Computed values

Task: estimate the one-shot HSE06 on r2SCAN+rVV10 orbitals and geometries result for a free-standing (001) slab of polar orthorhombic (Pca21) Hf₀.₅Zr₀.₅O₂ with 6 cation layers (polar axis c, Hf and Zr in alternate planes, 1×2 cell, with 2 × (OH⁻ added on the positive face and H⁺ added on the negative face), doped with 1 Si for Hf per 53 Å² cell, dopants in the outermost cation layer at the polarization's positive face) (remark: not checked against measurements).
Answer: Si solution energy E_sol (α-cristobalite as source, monoclinic HfO₂ as by-product) 0.375 eV per Si

Task: estimate the one-shot HSE06 on r2SCAN+rVV10 orbitals and geometries result for a freestanding (101)-oriented tetragonal HfO₂ (P42/nmc) thin film with a thickness of 6 cation layers (indexed on a 3.6 × 3.6 × 5.2 Å cell, 1×2 cell, bare, doped with 1 Si for Hf per 89 Å² cell, dopants in the second cation layer) (remark: not checked against measurements).
Answer: Si solution energy E_sol (α-cristobalite as source, monoclinic HfO₂ as by-product) 0.598 eV per Si

Task: estimate the r2SCAN+rVV10 result for a free-standing (001) slab of polar orthorhombic (Pca21) ZrO₂ with 6 cation layers (polar axis [001], (1×2) slab, 2 OH⁻/H⁺ adsorbed on the positive/negative faces and 1 Zr-site Si per 53 Å² cell, dopants in the first cation layer of the negatively polarized face) (remark: not checked against measurements).
Answer: Si solution energy E_sol (α-cristobalite as source, monoclinic ZrO₂ as by-product) -0.719 eV per Si